formula  space group  case  theory  remark  result
excess Ga atom in non-crystalline Mo2C  -  relaxed from the largest voids, mean over sites  DFT-r2SCAN  this method missed its lab check; a learned potential made the glass; single hops understate the barrier to diffusion  energy barrier of the most facile single hop 1.45 eV; E_sol at the saddle point of the easiest hop, referenced to bulk Ga 2.67 eV
bare TiO2(110) in the rutile structure  -  ordered monolayer of the phosphonic acid C2H7O3P (R-PO(OH)2 → RPO3H* + H*, R = ethyl, H* on a surface anion), 3.49 molecules per nm², 2 per cell  BEEF-vdW on rev-vdW-DF2 geometries  this kind of calculation missed its lab check; sensitive to the slab's thickness; such changes were mostly too negative; protons moved, so the layer isn't quite the equation's product  surface-dipole contribution to the work function change on coating (vacuum-level step, no band bending) -1.58 eV
bare GaAs(110)  -  Si atom (in Cl3Si; bonded to 3 Cl, and to As of the surface) of the adsorbed product of the step Si2Cl6 → SiCl3* + SiCl3* (SiCl3 = trichlorosilyl), coverage 0.74 per nm²  PBEsol ΔSCF on r2SCAN+rVV10 geometries  its lab check passed, but had no case like this; the product may have lower forms  Si 2p3/2 BE (vs. E_vac of the adsorbate-free surface, one-point calibration to experiment) 107.58 eV
ferroelectric orthorhombic HfO2  -  C_{O}–Zr_{Hf} pair, charge +1, at a 4-fold site of O, C1 symmetry, local vibrational mode: the only one, mainly a stretch of O-C  DFT-r2SCAN  -  fraction of the mode's kinetic energy localized on the defect's C atom 0.63; fraction of the mode's kinetic energy on one O atom 1.45 Å from the defect C atom 0.35
GaSb-I  -  O_{Sb}, net spin 1 μB at charge 0 and 0 μB at charge -1, in a metastable form at charge -1  r2SCAN + one-dimensional multiphonon theory with HSE06 coupling  one charge is never the lowest (negative U); from an extrapolated curve; such values missed their lab check badly, and real capture can be far faster  direct non-radiative multiphonon capture cross-section for holes at 300 K, defect initially in charge state -1 2.2e-14 cm²
reaction Al(CH3CH(CH2)CH3)3* → Al(CH3CH(CH2)CH3)2* + CH3CH(CH2)CH3* on Al-terminated RuAl(100) precovered with 2.5 (Cp) per nm²  -  1.61 nm² cell  harmonic transition-state theory on r2SCAN+rVV10//rev-vdW-DF2  the same calculation in rev-vdW-DF2 missed its lab check on clean surfaces' barriers; may be too fast, as any rise to the separated fragments isn't counted  log10 of the forward rate constant in s⁻¹ at 200 °C 1.9; log10 of the forward rate constant in s⁻¹ at 300 °C 3.5; log10 of the forward rate constant in s⁻¹ at 400 °C 4.7; log10 of the reactive sticking probability at 300 °C, assuming no blocking by the layer -7.4
aqueous conversion of [Cu(C2H3O2)3(H2O)2]⁻ (square pyramidal, doublet, ligand bound by 3 carboxyl O) to [Cu(C2H3O2)3]⁻ (square planar, doublet, ligand bound by 4 carboxyl O)  -  balanced by liquid water; ligand, in any protonation state: acetate  PBE0-D3(BJ)/SMD//B3LYP-D4 with no outer waters  not checked against measurements  Gibbs energy change under standard-state conditions at 25 °C -0.7 kJ mol⁻¹
gas-phase dissociative electron attachment e⁻ + W(CO)4(py) → W(CO)3(py)⁻ + CO  -  py: pyridine  PBE0-D3(BJ)//ωB97X-D3(BJ)  not checked against measurements  thermodynamic threshold (T = 0 K) 0.12 eV
the aqueous conversion of [Ca(C6H5O7)(OH)(H2O)3]²⁻ (distorted capped trigonal prismatic, singlet, ligand bound by 1 alcohol OH and 2 carboxyl O, protonated at coordinated alcohol O) to [Ca(C6H5O7)(OH)(H2O)2]²⁻ (octahedral, singlet, ligand bound by 1 alcohol OH and 2 carboxyl O, protonated at coordinated alcohol O)  -  balanced by liquid water; ligand, in any protonation state: citrate  ωB97M-V/SMD//B3LYP-D4 with no outer waters  not checked against measurements  Gibbs energy change under standard-state conditions at 25 °C 17.8 kJ mol⁻¹
rutile SnO2  -  Si_{Sn}, neutral  r2SCAN + T-matrix  not checked against measurements  first (lowest) phonon-scattering resonance frequency, from phase shifts, whether sharp or broad 4.5 THz
gaseous IrCp(CO)(SMe2)  -  name: carbonyl(cyclopentadienyl)(dimethyl sulfide)iridium  G0W0@ωB97X-D3(BJ)//ωB97X-D3(BJ)  not checked against measurements  ionisation energy of occupied level 13, counted from the highest, degenerate levels grouped 14.1 eV; ionisation energy of occupied level 14, counted from the highest, degenerate levels grouped 14.3 eV; ionisation energy of occupied level 15, counted from the highest, degenerate levels grouped 14.5 eV; ionisation energy of occupied level 16, counted from the highest, degenerate levels grouped 15.0 eV; ionisation energy of occupied level 17, counted from the highest, degenerate levels grouped 15.1 eV; ionisation energy of occupied level 18, counted from the highest, degenerate levels grouped 15.6 eV
HfSiO4  I41/amd  Y on Hf's site, charge 0, spin 1/2, about C1 symmetry, nucleus: O with 1 Si at 1.60 Å, 1 Hf at 2.14 Å and 1 Y at 2.36 Å, 2.45 Å from the atom with the most spin  DFT-HSE06  the defect's images may have set the spin's place  isotropic part of the ¹⁷O hyperfine tensor -3.85 MHz; electron–nuclear dipolar coupling constant T for ¹⁷O (A∥ = A_iso + 2T) -13.2 MHz; eQV_zz/h at the ¹⁷O nucleus 3.65 MHz; asymmetry parameter of the electric-field-gradient (EFG) tensor 0.47; site spin magnetisation (Voronoi-cell integration) 0.073 electrons; integrated s spin density inside the atomic PAW sphere 0.001 electrons